First-principles data

The reaction O-Hf(NEtMe)3* → O-Hf(NEtMe)(NMeCHMe)* + HNEtMe (hydrogen transfer between ligands; following O-H* + Hf(NEtMe)4 → O-Hf(NEtMe)3* + HNEtMe; the grafted Hf is bonded to two O of the surface) on hydroxylated monoclinic HfO2(-111), with 2.3 terminal OH and 2.3 bridging OH per nm² (1.31 nm² cell) was studied in transition-state theory on rev-vdW-DF2//r2SCAN+rVV10 (remark: not checked against measurements; the products lie above the transition state), where its log10[k(100 °C)/s⁻¹], starting from the first state of the path equals -5.5, its log10[k(200 °C)/s⁻¹], starting from the first state of the path equals -1.6, its log10[k(300 °C)/s⁻¹], starting from the first state of the path equals 1.0 and its log10[k(400 °C)/s⁻¹], starting from the first state of the path equals 2.8. Within transition-state theory on ωB97M-V//r2SCAN+rVV10, the reaction SiHCl3(g) + H* → SiHCl2* + HCl(g) (exchange with a surface group; the two bonds swap partners) at a surface Si atom on H-covered Si(110) (1.25 nm² cell) (remark: not checked against measurements) is found to have a common logarithm of the rate constant in s⁻¹ for the adsorbed reactant to cross the barrier at 800 °C of -0.3. Within transition-state theory on rev-vdW-DF2//r2SCAN+rVV10, the reaction SiH2Cl2(g) → SiH2Cl* + Cl* (dissociative adsorption; SiH2Cl goes to the Ge atom and Cl to the Si atom) at two bonded surface atoms (bare Si and bare Ge) on hydrogen-passivated silicon (110) surface outside the reaction site (1.25 nm² cell) (remark: r2SCAN+rVV10 missed its lab check on barriers) is found to have a common logarithm of the rate constant in s⁻¹ for the adsorbed reactant to cross the barrier at 800 °C of 10.5 and a common logarithm of the rate constant in s⁻¹ for the adsorbed reactant to cross the barrier at 1000 °C of 10.6. The reaction O-Hf(NEtMe)3* + MeNH2 → O-Hf(NHMe)(NEtMe)2* + HNEtMe (co-reactant's ligand exchange; following O-H* + Hf(NEtMe)4 → O-Hf(NEtMe)3* + HNEtMe; the grafted Hf is bonded to one O and one OH of the surface) on α-cristobalite SiO<sub>2</sub>(101) with 4.9 single Si-OH groups per nm² (1.63 nm² cell) was studied in transition-state theory on rev-vdW-DF2//r2SCAN+rVV10 (remark: r2SCAN+rVV10 missed its lab check on barriers; a barrierless path may exist; a lower path may exist), where its common logarithm of the rate constant in s⁻¹ for the adsorbed reactant to cross the barrier at 100 °C equals 0.4, its common logarithm of the rate constant in s⁻¹ for the adsorbed reactant to cross the barrier at 200 °C equals 3.1, its common logarithm of the rate constant in s⁻¹ for the adsorbed reactant to cross the barrier at 300 °C equals 4.9 and its common logarithm of the rate constant in s⁻¹ for the adsorbed reactant to cross the barrier at 400 °C equals 6.1. The reaction O-H* + ZrCl4 → O-ZrCl3* + HCl (first ligand exchange) on hydroxylated α-Al<sub>2</sub>O<sub>3</sub>(0001) with 15.3 bridging OH/nm² (1.37 nm² cell) was studied in transition-state theory on rev-vdW-DF2//r2SCAN+rVV10 (remark: r2SCAN+rVV10 missed its lab check on barriers), where its common logarithm of the rate constant in s⁻¹ for the adsorbed reactant to cross the barrier at 100 °C equals 0.4, its common logarithm of the rate constant in s⁻¹ for the adsorbed reactant to cross the barrier at 200 °C equals 3.1, its common logarithm of the rate constant in s⁻¹ for the adsorbed reactant to cross the barrier at 300 °C equals 4.8 and its common logarithm of the rate constant in s⁻¹ for the adsorbed reactant to cross the barrier at 400 °C equals 6.1. The reaction H* + H* → H2(g) (recombinative desorption) at neighbouring atoms of two dimers in one row (Si-H and Si-H) on otherwise clean Si(001)-2×1, with one Sb atom just under the site (2.36 nm² cell) was studied in transition-state theory on RPBE//r2SCAN+rVV10 (remark: r2SCAN+rVV10 missed its lab check on barriers), where its log10[k(400 °C)/s⁻¹] equals -0.3, its log10[k(600 °C)/s⁻¹] equals 3.0, its log10[k(800 °C)/s⁻¹] equals 5.1 and its log10[k(1000 °C)/s⁻¹] equals 6.5. The reaction OH* + aniline → NHPh* + H2O (surface group's replacement) on hydroxylated wurtzite ZnO(0001) (5.6 bridging OH nm⁻²) (1.08 nm² cell) was studied in transition-state theory on RPBE//r2SCAN+rVV10 (remark: not checked against measurements; a more strongly bound state lies off this path; the polar slab has an unscreened field; the product isn't quite the equation's; the products lie above the transition state), where its common logarithm of the rate constant in s⁻¹ for the adsorbed reactant to cross the barrier at 100 °C equals 7.2, its common logarithm of the rate constant in s⁻¹ for the adsorbed reactant to cross the barrier at 200 °C equals 8.2, its common logarithm of the rate constant in s⁻¹ for the adsorbed reactant to cross the barrier at 300 °C equals 8.9 and its common logarithm of the rate constant in s⁻¹ for the adsorbed reactant to cross the barrier at 400 °C equals 9.4. Within transition-state theory on ωB97M-V//r2SCAN+rVV10, the reaction H* + H* → H2(g) (recombinative desorption) at two bonded surface atoms (Al-H and N-H) on otherwise clean (11-20)-oriented AlN surface (1.07 nm² cell) (remark: r2SCAN+rVV10 missed its lab check on barriers) is found to have a log10[k(1100 °C)/s⁻¹] of 7.1, a log10[k(1350 °C)/s⁻¹] of 8.0 and a log10[k(1600 °C)/s⁻¹] of 8.7. Within transition-state theory on ωB97M-V//r2SCAN+rVV10 with a CCSD(T) cluster correction, the etch step (*Ge)2(*GeH)Ge(OH) + HF(g) + H2O(g) → (*Ge)2(*GeH)GeF + H2O(g) + H2O(g) (HF replacing OH, with H2O as the proton's relay) on OH,H-co-terminated Ge(100)-(2×1), one OH and one H per dimer, with same-side placement of every OH in the row (at a site where one Ge atom starts bonded to O at 1.80, Ge at 2.44, Ge at 2.45, Ge at 2.51 Å, 1.28 nm² cell) (remark: r2SCAN+rVV10 missed its lab check on barriers; the products lie above the transition state) is found to have a lg(k/s⁻¹) at 25 °C, reactant already adsorbed of 0.0, a lg(k/s⁻¹) at 250 °C, reactant already adsorbed of 5.3 and a lg(k/s⁻¹) at 600 °C, reactant already adsorbed of 8.0. Within transition-state theory on rev-vdW-DF2//r2SCAN+rVV10, the reaction HfCl4 → HfCl3* + Cl* (dissociative adsorption) on monolayer h-BN (1.35 nm² cell) (remark: r2SCAN+rVV10 missed its lab check on barriers; the saddle may be that of another motion) is found to have a lg(k/s⁻¹) for passage over the barrier from the adsorbed state at 300 °C of -11.0 and a lg(k/s⁻¹) for passage over the barrier from the adsorbed state at 400 °C of -7.7. The etch step (*N)2(*NH)SiF + HF(g) + H2O(g) → (*N)2SiF2···*NH2 + H2O(g) (HF adding across the Si-N back bond (to *NH), with H2O as the proton's relay) on β-Si3N4(0001) with 6.0 F and 6.0 NH per nm² (1.50 nm² cell) was studied in transition-state theory on RPBE//r2SCAN+rVV10 (remark: r2SCAN+rVV10 missed its lab check on barriers), where its log10 of the rate constant in s⁻¹ for passage from the adsorbed state through the TS at 25 °C equals -21.9 and its log10 of the rate constant in s⁻¹ for passage from the adsorbed state through the TS at 250 °C equals -8.4. The reaction SiH2Cl2(g) → SiHCl2* + H* (dissociative adsorption; SiHCl2 goes to the As atom and H to the Si atom) at the two atoms of one dimer (bare Si and bare As) on clean Si(001)-2×1 (2.36 nm² cell) was studied in transition-state theory on HSE06-D3(BJ)//r2SCAN+rVV10 (remark: r2SCAN+rVV10 missed its lab check on barriers; its electronic state is in doubt), where its common logarithm of the rate constant in s⁻¹ for the adsorbed reactant to cross the barrier at 800 °C equals 8.0 and its common logarithm of the rate constant in s⁻¹ for the adsorbed reactant to cross the barrier at 1000 °C equals 8.5. The reaction NH3(g) → NH2* + H* (dissociative adsorption; NH2 goes to the Ga atom and H to the N atom) at two bonded surface atoms (bare Ga and bare N) on clean Al0.5Ga0.5N(10-10) (1.27 nm² cell) was studied in transition-state theory on HSE06-D3(BJ)//r2SCAN+rVV10 (remark: r2SCAN+rVV10 missed its lab check on barriers; one random arrangement of the alloy; the adsorbed state is at another site), where its common logarithm of the rate constant in s⁻¹ for the adsorbed reactant to cross the barrier at 700 °C equals 7.9, its common logarithm of the rate constant in s⁻¹ for the adsorbed reactant to cross the barrier at 900 °C equals 8.8 and its common logarithm of the rate constant in s⁻¹ for the adsorbed reactant to cross the barrier at 1100 °C equals 9.5. The etch step *WCl3 + *Cl → WCl4(g) (the W is an adatom, and takes Cl from the terrace) on W(110) with a terrace Cl coverage of 3.5 nm⁻² (1.13 nm² cell) was studied in transition-state theory on r2SCAN+rVV10 (remark: not checked against measurements; a higher saddle may lie on the way; the products lie above the transition state), where its lg(k/s⁻¹) for passage over the barrier at 25 °C equals 1.9, its lg(k/s⁻¹) for passage over the barrier at 250 °C equals 6.7 and its lg(k/s⁻¹) for passage over the barrier at 600 °C equals 9.2.